Simulation summary

* low-density amorphous structure of InGaZnO4 at 5.24 grams per cubic centimetre, O atom (bonded to 2 Ga and 1 Zn; 3.43 Å from the defect) at an O vacancy (charge +2; the missing O was bonded to 1 In and 2 Zn; nearest metals Zn at 2.2 Å, In at 2.4 Å, Zn at 3.0 Å, Ga at 3.1 Å and Ga at 3.2 Å): r²SCAN (remark: not checked against measurements; a learned potential made the glass; without the cell's charged background, about 0.2 eV higher per unit of positive charge; with the core hole its sign may differ) O 1s binding energy shift without final-state effects, relative to the O average in the defect-free film 0.57 eV, ΔEB(O 1s, initial state) with respect to the same site in the defect-free cell 0.61 eV